Computed values

compound & space group & case & method & remark & result \\
\hline
interstitial O near the interface of HfO2 on Si(001) & - & 0.7 Å into the Si from interface 1, the upper (001) face of Si against HfO2, bonded to 2 Si at charge 0, bonded to 1 Hf + 2 Si at charge -2 & HSE06 & one site in one model & total spin magnetisation in charge state -1 1 μB; closest-neighbor bond length of the O atom, to Si, charge state -1 1.622 Å; atomic charge of O in the intrinsic atomic orbital basis, charge state -1 -0.89 e; Hirshfeld spin population of the most spin-polarized atom, Si, charge state -1 0.43 μB \\
reaction CH$_{2}$CHCH$_{2}$* + O* → CH$_{2}$CHCH* + OH* on the Ir(100) surface & - & - & optB88-vdW//rev-vdW-DF2 & the same calculation in rev-vdW-DF2 missed its lab check & transition-state energy relative to the separately adsorbed reactants 0.96 eV \\
CMo & P$\bar{6}$m2, #187 & zinc diffusion via vacancies, substitutional on the C site, paired with a C vacancy, chemical potentials limited by the elemental phases or spontaneous vacancy formation, competing compounds neglected & RPBE on r²SCAN geometries & the same calculation in r2SCAN missed its lab check; diffusion in real samples may be far faster & Q with thermal equilibrium vacancies (Mo-rich limit) 3.05 eV; Q with thermal equilibrium vacancies (C-rich limit) 3.42 eV \\
α-cristobalite SiO$_{2}$(101) surface with 4.9 single silanol groups per nm² & - & band of the C-O stretch of CO bonded to Ru (the higher in wavenumber of 2 such; one mode per cell) at the reacting site after the step O-H* + RuCpEt(CO)2 → O-Ru(C5H5)(CO)2* + C2H6, cell covering 1.6 square nanometres & rev-vdW-DF2 & not checked against measurements; the product may have lower forms & infrared intensity I$_{⊥}$ (per cell, field perpendicular to the surface plane) 0.4 km/mol \\
orthorhombic antipolar Hf$_{0.5}$Zr$_{0.5}$O$_{2}$ (space group No. 61, Pbca) containing uncompensated oxygen vacancies on 3.12% of the O sublattice & - & polar-phase (111) in-plane lattice, ε$_{∥}$ = +2%, this phase in its lowest-energy epitaxial orientation, single quasirandom Hf$_{16}$Zr$_{16}$O$_{62}$ supercell & PBEsol & not checked against measurements & calculated band gap (counting any defect levels) 1.39 eV \\
etch reaction of Ge(OH)$_{3}$-GeH$_{3}$ with N(CH$_{3}$)$_{4}$⁺/OH⁻ (germanium cluster model, Ge-Ge bond breaking, aqueous) & - & with 3 extra water molecules treated explicitly, 1 mol L⁻¹ preassembled etchant, via an associative pathway & ωB97M-V/SMD//B3LYP-D4 & this method missed its lab check & electronic energy change from the isolated reactants to the product complex -66.3 kJ/mol \\
adsorbed Hf monomer at a type-B step (triangular microfacet) on Al(111) & - & - & transition-state theory on RPBE with r²SCAN+rVV10's prefactor & the same calculation in r2SCAN+rVV10 missed its lab check on barriers; the adatom is metastable, as it's lower once it enters or rearranges the surface; the prefactor is assumed, and may be tenfold off; only a scale, as the barrier is under 3 kT & per-path rate constant for interlayer exchange down the step at 25 °C 5.2e+11 s⁻¹; per-path rate constant for interlayer exchange down the step at 100 °C 6.7e+11 s⁻¹; per-path rate constant for interlayer exchange down the step at 250 °C 9e+11 s⁻¹; per-path rate constant for interlayer exchange down the step at 400 °C 1.1e+12 s⁻¹ \\
otherwise clean In$_{0.5}$Ga$_{0.5}$As(110) surface & - & reaction H* + H* → H2(g) (recombinative desorption) at two bonded surface atoms (Ga-H and As-H), cell cross-section 1.46 nm² parallel to the surface & rev-vdW-DF2//r²SCAN+rVV10 & r2SCAN+rVV10 missed its lab check on barriers; a higher saddle may lie on the way; one random arrangement of the alloy & E$_{act}$ 1.21 eV; backward barrier from the adsorbed products 1.35 eV \\
bare Si(100), with buckled dimers (p(2×2)) & - & Mo atom (in Cl3Mo; bonded to 3 Cl, and to 3 Si of the surface) of reacted MoCl5 (split into Cl3Mo (on Si) and 2 × Cl (on Si)), coverage 0.85 per nm² & r²SCAN+rVV10 & other products may be lower & min. Mo-Cl bond distance 2.27 Å; length of the longest molybdenum–chlorine bond 2.62 Å; length of the shortest bond from molybdenum to surface silicon 2.50 Å; maximum Mo–Si bond distance to the substrate 2.67 Å; height above the topmost non-hydrogen atom of the adsorbate-free surface 1.3 Å \\
the aqueous cleavage of the Ga-N bond of Ga(NH2)2(NH3)-NHGa(NH2)2(NH3) (a cluster model of GaN) by H3PO4 & - & 3 further explicit waters, etchant at 1 mol/L, a path on which the metal first binds the new group & ωB97M-V/C-PCM//B3LYP-D4 & this method missed its lab check; includes the metal's uptake of water; the metal may hold too few waters; forms with a further bridge, which can be much lower, were left out & ΔG of the reactant complex vs. separated reactants (25 °C) -211.2 kJ/mol; G(TS1) − G(separated reactants) for Ga–O formation at 25 °C -195.1 kJ/mol; free energy at 25 °C of the intermediate with the bond unbroken and a new non-aqua ligand on the metal centre, relative to the isolated reactants -237.3 kJ/mol; Gibbs energy at 25 °C of the second transition state, where the gallium–nitrogen bond breaks, referenced to infinitely separated reactants -198.6 kJ/mol; relative Gibbs energy of the post-reaction complex (25 °C, separated reactants as zero) -232.6 kJ/mol \\
a single P adatom on bare RuAl(110) & - & - & rev-vdW-DF2 & - & adatom–Ru bond length (shortest) at the most stable site 2.22 Å; height h at the preferred adsorption site, above the top atom of the clean surface 1.63 Å; Bader charge at the most stable site -0.37 e; magnitude of the Hirshfeld atomic spin population N↑ − N↓ of the adatom at the minimum-energy site 0.00 μB \\
transformation of H$_{2}$O$_{2}$ plus SiH$_{2}$(OH)$_{2}$ into H$_{2}$O plus SiH(OH)$_{3}$ under aqueous conditions & - & 1 M undissociated species in pure water, implicit solvent only & DLPNO-CCSD(T)/CBS//B3LYP-D4 plus ωB97M-V/SMD solvation & checked against only a few measurements & ΔG at 25 °C -460.8 kJ/mol \\
Si-Si bond breaking by HF in the presence of H$_{3}$O⁺ in water for silicon modeled as a SiH(OH)$_{2}$-SiH$_{3}$ cluster & - & extra explicit H2O: 3, etchant: 1 mol/L, preassociated, mechanism: associative, path: alternative to lowest found & LC-ωPBE-D3(BJ)/SMD//B3LYP-D4 & this method missed its lab check & Gibbs free energy barrier at 25 °C (largest rise from the reactants or any preceding minimum) 122.1 kJ/mol \\
β-Ga$_{2}$O$_{3}$ & - & beryllium incorporated on the gallium sublattice (Be$_{Ga}$), charge 0, spin 1/2, on the Ga site with 4 O at a mean 1.84 Å, about Cs symmetry, nucleus: Ga with 4 O at 1.83 to 1.88 Å, 4.38 Å from the atom with the most spin & r²SCAN on HSE06 geometries & - & C$_{Q}$(⁶⁹Ga) 17.3 MHz; atomic spin population (Voronoi partitioning) 0.000 electrons \\
glassy Nb$_{2}$O$_{5}$ & - & one triplet O2 molecule & PBE0-D3(BJ) on r²SCAN+rVV10 geometries & not checked against measurements; a learned potential made the glass; the search can miss sites where the gas takes an electron or reacts; in some cells what the saddle joins is unconfirmed, or the top is approximate, as no saddle converged, or a lower path may be missing & median E$_{a}$ for permeation (highest transition state on the easiest route through the glass vs. the free gas, n = 5 cells) 1.66 eV \\
zinc-blende CSi & - & tungsten incorporated on the silicon sublattice (W$_{Si}$), 3C polytype, charge 0, spin 1, about Td symmetry, nucleus: C with 4 Si at 1.88 to 1.89 Å, 4.78 Å from the atom with the most spin, mean of 12 alike & r²SCAN on HSE06 geometries & - & atomic spin population (Voronoi partitioning) 0.005 electrons \\
hydroxylated monoclinic HfO2(001), with 7.6 bridging OH per nm² & - & Hf atom (bonded to 4 Cl, and to 3 O of the surface) of intact adsorbed HfCl4, coverage 0.95 per nm² & PBEsol ΔSCF on r²SCAN+rVV10 geometries & its lab check passed, but had no case like this; partly dissociated, with a bond stretched by over 18%; less sure for a transition metal in a compound & XPS chemical shift of Hf 4f7/2 from the substrate component 0.53 eV \\
h-BN & - & boron-magnesium pair (B$_{N}$–Mg$_{B}$), at the measured lattice, charge -1, atom: B with 3 B at 1.62 to 1.87 Å, part of the defect & PBEsol ΔSCF on r²SCAN geometries & such values missed their lab check, which had only other elements & B 1s binding energy shift with respect to the pristine bulk -3.33 eV \\
IrO$_{2}$ & P4$_{2}$/mnm, #136 & rhodium at an interstitial site (Rh$_{i}$) & optB86b-vdW on r²SCAN geometries & not checked against measurements & dissolution energy of Rh, referenced to bulk Rh 4.99 eV \\
uncoated GaN(10$\bar{1}$0) substrate & - & ordered monolayer of the thiol C11H22S (R-SH → RS* + H*, R = undec-10-enyl, H* on a surface anion), grafting density 4.06 molecules/nm², 2 per simulation cell & optB88-vdW on rev-vdW-DF2 geometries & this kind of calculation missed its lab check; such changes were mostly too negative & coating-induced vacuum level shift without band bending -0.63 eV \\
HCOOH(ads) → HCO(ads) + OH(ads) on Cp-precovered Rh(211) (1.7 (Cp) per nm²) & - & 1.78 nm² of surface per periodic cell & harmonic transition-state theory on rev-vdW-DF2 & this method missed its lab check on clean surfaces' barriers; the search may have missed a lower arrangement of the layer & log₁₀ of the forward rate constant k$_{f}$ (s⁻¹) at 200 °C 5.8; log₁₀ of the forward rate constant k$_{f}$ (s⁻¹) at 300 °C 6.9; log₁₀ of the forward rate constant k$_{f}$ (s⁻¹) at 400 °C 7.7; log₁₀(k_−1/s⁻¹), reverse step, per site with θ = 1 for each reacting adsorbate, T = 300 °C 1.8 \\
CH$_{2}$CHCH$_{2}$-precovered (6.3 nm⁻²), Si-terminated CoSi$_{2}$(111) with adsorbed SiCl$_{4}$ & - & 1.12 nm² of surface per periodic cell & RPBE//rev-vdW-DF2 & the same calculation in rev-vdW-DF2 missed its lab check on clean surfaces; the surface itself rearranges; the search may have missed a lower arrangement of the layer & energy of adsorption (negative = exothermic) 0.29 eV; ΔE$_{ads}$ relative to the clean surface (positive = weaker adsorption) 0.06 eV \\
Cl on O's site in amorphous In-Ga oxide (In:Ga = 1:5) & - & mean over sites & HSE06 & a learned potential made the glass; not checked against measurements; a lower hop is often missed; one hop doesn't show how mobile it is; the sites that gave a value needn't be typical & lowest Cl hopping barrier, q = +1 2.08 eV \\
glassy InGaZnO$_{4}$ & - & reaction Ga-O + HBr → Ga-Br + H-O of one molecule with one Ga-O bond, at one 1.89 Å bond picked as typical, with the attacked Ga bonded to 5 O, and the leaving O to 2 Ga, 1 Zn and 1 In at angles of 97°, 99° and 136° to the bond, in the product & r²SCAN+rVV10 & a learned potential made the glass; other bonds change too; the molecule falls apart with no barrier; the attacked bond doesn't fully break & separation between the Ga under attack and the departing O 1.97 Å; distance between the attacked Ga and the Br of the molecule 2.95 Å; d(Br_molecule–H_transferred) 2.94 Å; O···H distance (leaving atom to transferred atom) 0.99 Å \\
Na on Pd's site in amorphous Pd80Si20 & - & mean over sites & r²SCAN & not checked against measurements; a learned potential made the glass & substitution energy with bulk Na and bulk Pd as reference states 0.59 eV \\
amorphous indium zinc oxide with an atomic In:Zn ratio of 2:1 & - & O atom (bonded to 2 In and 2 Zn at 2.00 to 2.19 Å), pristine, quenched model 4 & LAK on r²SCAN geometries & such values missed their lab check; a learned potential made the glass; the sign means little, as η is near 1 & electric quadrupole coupling constant C_Q of the O-17 nucleus -2.25 MHz \\
zinc-blende ZnS(110) surface with one H$_{2}$S for every top-layer Zn, a third of them dissociated into SH and H & - & Cl atom (in Cl4Hf; bonded to Hf; Cl-Hf 2.34 Å; one of 2 alike) of reacted HfCl4 (turned into Cl4H2HfS (with H2S from the slab, on S and Zn)), adsorption density 0.82 nm⁻² & r²SCAN on r²SCAN+rVV10 geometries & the surface is metastable, as it has a lower form; other products may be lower & net Bader charge of the chlorine atom in the ground state -0.59 e; final-state Bader charge of Cl, including the core-hole charge 0.10 e; core-hole-induced increase in the adsorbate's Bader electron count (overestimates CT) 0.20 \\
HfOF$_{2}$ in the amorphous phase & - & reaction Hf(acac)2* + F* + Hacac(g) → Hf(acac)3* + HF(g) at a top Hf atom (originally bonded to 6 F), simulation cell with a 1.39 nm² cross-section parallel to the surface & RPBE//r²SCAN+rVV10 & not checked against measurements; a state may be metastable; crowded by its periodic images; one site of one small amorphous model & ΔE of ligand uptake 1.51 eV \\
C dangling bond (backed by three C, a C on a Si site of the top layer) with Sb in place of the C near the interface of SiO2 on the polar faces of 4H-SiC (model 4) & - & 1.1 Å deep in 4H-SiC, interface 1, Si-face (0001) 4H-SiC/SiO$_{2}$ & HSE06 & one site in one model; not checked against measurements & passivation reaction energy (negative if exothermic) exchanging atoms with rhombohedral Sb and graphite (Fermi level at mid-gap of 4H-SiC) -1.97 eV \\
hydrolysis of the Ge–O bond of Ge(OH)$_{3}$-OSiH$_{3}$ (a cluster model of SiGe oxide) in aqueous solution & - & associative reaction in pure water with 6 more waters included explicitly & LC-ωPBE-D3(BJ)/SMD//B3LYP-D4 & this method missed its lab check & ΔG of the reactant complex vs. separated reactants (25 °C) 16.8 kJ/mol; ΔG(INT1, adduct) at 25 °C relative to separated reactants 30.9 kJ/mol; ΔG(IM2) relative to isolated reactants (adduct, T = 25 °C) 39.8 kJ/mol; relative Gibbs energy of the third transition state (hydrogen transfer, 25 °C, separated reactants = 0) 47.1 kJ/mol; Gibbs energy of the third reaction intermediate (adduct) minus the summed Gibbs energies of the individual reactants at 25 °C 42.7 kJ/mol; ΔG‡ of TS4 (Ge–O bond scission) measured from the separated reactants at 25 °C 46.2 kJ/mol \\
lone Ta adatom at a square-microfaceted A step on Cu(111) & - & - & transition-state theory on RPBE with r²SCAN+rVV10's prefactor & the same calculation in r2SCAN+rVV10 missed its lab check on barriers; the adatom is metastable, as it's lower once it enters or rearranges the surface; functionals disagree on its spin & hopping rate per path for step descent at 25 °C 1.9e-05 s⁻¹; hopping rate per path for step descent at 100 °C 0.053 s⁻¹; hopping rate per path for step descent at 250 °C 430 s⁻¹; hopping rate per path for step descent at 400 °C 64000 s⁻¹ \\
amorphous phase of In-Ga-Zn-O with 10:1:1 cation stoichiometry & - & In atom (bonded to 5 O; 2.75 Å from the defect) at an O vacancy holding one H (charge +1; as H on metal; the missing O was bonded to 3 In and 1 Ga; nearest metals Ga at 1.8 Å, In at 2.2 Å, In at 2.5 Å, In at 2.8 Å and In at 3.6 Å) & r²SCAN & such values missed their lab check, which had only other elements; a learned potential made the glass; the structure isn't a minimum in HSE06 & ¹¹⁵In quadrupolar coupling constant C_Q -188 MHz; electric-field-gradient (EFG) asymmetry η 0.69 \\